Simulation summary

Q: What does r2SCAN molecular dynamics give for the recoil ejection of Si from the surface of α-cristobalite SiO2(101) with 4.9 F per nm², then modified (O replaced by 2 F: 0.6 per nm²) (kick along the outward normal to the Si atom and not to its ligands, which has 2 Si-O and 2 Si-F bonds to the surface or its ligands and lies 1.00 Å below the highest atom, 1.63 nm² cell at 0 K, one trajectory after a recoil of 20.26 eV, the departing fragment being the kicked atoms with any ligands that hung on them, less any that have broken away)?
A: The force pulling the departing fragment back (at 11.41 fs) is 5.03 eV/Å, the force pulling the departing fragment back (at 25.78 fs) is 2.18 eV/Å, the force pulling the departing fragment back (at 42.79 fs) is 1.47 eV/Å, the force pulling the departing fragment back (at 61.05 fs) is 0.83 eV/Å and the force pulling the departing fragment back (at 80.34 fs) is 0.21 eV/Å.

Q: What does B3LYP-D4/C-PCM give for the second transition state in the aqueous cleavage of the Si-N bond of Si(NH2)3-NH2 (a cluster model of silicon nitride) by water (helped by H3PO4) (3 further explicit waters, etchant at 1 mol/L, associative path; at this point: 2 H transfers)?
A: The Si-N distance (bond to the leaving group) is 1.985 Å and the magnitude of the imaginary frequency is 713 cm-1.

Q: What does r²SCAN give for C on As's site at the B core of the 90° Shockley partial in BAs [F-43m] (Burgers vector 1/6⟨112⟩, line along ⟨110⟩, glide plane (111), core structure: glide set, with the double-period reconstruction, one defect per 13.5 Å of line) (remark: this method missed its lab check in Si; the clean dislocation would itself be charged; includes the potential of a charged line, which depends on the cell)?
A: The binding energy to the dislocation (positive if they attract, charge -1) is 0.39 eV.

Task: estimate the rev-vdW-DF2 result for solid Pd(C9H5F5NO)2 (C9H5F5NO has SMILES [O-]C(=Cc1ccccn1)C(F)(F)C(F)(F)F) (P21/c molecular crystal with 2 formula units in the primitive unit cell).
Answer: lowest optical phonon wavenumber at Γ 25 cm-1

Task: estimate the HSE06 ΔSCF on r2SCAN geometries result for interstitial Mo in wurtzite GaN [P63mc] (charge +4, atom: N with 1 Mo at 1.75 Å and 3 Ga at 2.03 to 2.21 Å, 1.8 Å from the defect) (remark: such values missed their lab check).
Answer: core-level N 1s binding-energy shift (relative to the perfect crystal) 2.93 eV

Q: What does r²SCAN give for an O atom (bonded to 3 In and 1 Ga at 1.85 to 2.52 Å) in non-crystalline In-Ga oxide of metal composition In:Ga = 3:1 (pristine structure from quench run 7) (remark: such values missed their lab check; a learned potential made the glass; the sign means little, as η is near 1)?
A: The quadrupole coupling C_Q of ¹⁷O is 3.20 MHz and the field-gradient asymmetry η is 0.90.

Q: What does RPBE ΔSCF on r2SCAN+rVV10 geometries give for an O atom (in C3H7O; bonded to C, and to 3 Ta of the surface) of reacted iPrOH (split into C3H7O (on Ta) and H (on Ta)) on bare θ-TaN(0001), ending in Ta (surface coverage 1.12 nm⁻²) (remark: its lab check passed, but had no case like this; the surface is metastable, as it has a lower form; other products may be lower)?
A: The core-level O 1s binding energy (from the Fermi level, calibrated to one measured line) is 532.52 eV.

Task: estimate the RPBE at r2SCAN's lattice result for Si on Al's site next to a vacancy of Al in wurtzite AlN [P63mc] (charge +1, C1 symmetry) (remark: the ground state's spin is unsure).
Answer: bond length Si-N (the shortest at the defect) 1.736 Å

Task: estimate the LAK + Landauer transport result for the Σ5 (310)[001] symmetric tilt grain boundary in fluorite CoSi₂ with Ni at the Si site (GB solute coverage = 1.12 atoms nm⁻²) (remark: the same calculation in r2SCAN missed its lab check on pure metals' clean boundaries; a lower structure may exist; may not be converged).
Answer: specific resistance added to the clean boundary's -0.21 fΩ m², specific resistance 2.26 fΩ m², mean electron reflection probability 64.0 % and Landauer conductance per area 0.2828 ×10¹⁵ S/m²

Q: What does rev-vdW-DF2 give for an ordered monolayer of the amine C18H39N (R-NH2 → RNH2*, R = octadecyl) on bare monoclinic ZrO2(001) (3.73 molecules per nm², 1 per cell) (remark: this kind of calculation missed its lab check; such tilts were far too large)?
A: The tilt of the tails from the surface normal is 49 degrees.

Task: estimate the HISS result for a C_O center in alpha-alumina (spin-polarized, total moment 1 μB at charge state -1 and 0 μB at charge state -2, not the lowest-energy structure but a metastable one at charge state -2).
Answer: mass-weighted displacement ΔQ between the charge states (-1/-2) 1.32 amu^½ Å and largest displacement of an atom between the charge states (-1/-2) 0.11 Å

Q: What does r2SCAN+rVV10 give for the nonpolar orthorhombic Pbcn polymorph of HfO₂ at cation fractions of 6.25% Al and 6.25% Ta (in-plane lattice fixed to the polar phase's (001) plane at -2% biaxial strain, most stable orientation of this phase, one Hf₂₈Al₂Ta₂O₆₄ special quasirandom structure)?
A: The volume per cation site is 35.48 Å³ and the mean in-plane stress (positive if tensile) is -0.8 GPa.

Task: estimate the optB86b-vdW result for a WSe₂/MoSe₂/WSe₂ van der Waals heterostructure with the stacking sequence AbA/BcB/AbA (sites labeled bottom to top, uppercase for anions and lowercase for cations, strained to the same lattice parameter) (remark: not checked against measurements; sensitive to the choice of valence shells).
Answer: interlayer binding energy (per interface) 24.95 meV/Å²

Task: estimate the HSE06-D3(BJ) on r2SCAN+rVV10 geometries result for one Cl guest atom on suspended monolayer graphene with a V_2 vacancy in which the 4 rim carbons are replaced by O (remark: r2SCAN+rVV10 missed the one such barrier measured; bonds of the sheet break open; the atom probably desorbs more easily than it passes; partly strain, at r2SCAN+rVV10's lattice constant).
Answer: barrier to pass through the sheet from where it lands 2.68 eV

Task: estimate the r2SCAN ΔSCF on r2SCAN+rVV10 geometries result for a Cl atom (bonded to Ti; Cl-Ti 2.19 Å) of intact adsorbed TiCl4 on surface-fluorinated monoclinic HfO₂(001) bearing 7.6 bridging fluorine atoms per square nanometer (surface coverage 0.95 nm⁻²) (remark: its lab check passed, but had no case like this; one of several forms of this termination; the surface is metastable, as it has a lower form).
Answer: core-level Cl 2p3/2 binding energy (from the vacuum level of the adsorbate-free surface, calibrated to one measured line) 204.37 eV

Q: What does transition-state theory on RPBE with rev-vdW-DF2's prefactor give for a single Sn atom adsorbed on the pristine β-Mo₂N(001) surface (remark: the same calculation in r2SCAN+rVV10 missed its lab check on barriers)?
A: The rate per path of hopping in the easiest direction (25 °C) is 0.0011 s⁻¹, the rate per path of hopping in the easiest direction (100 °C) is 1.4 s⁻¹, the rate per path of hopping in the easiest direction (250 °C) is 4800 s⁻¹ and the rate per path of hopping in the easiest direction (400 °C) is 440000 s⁻¹.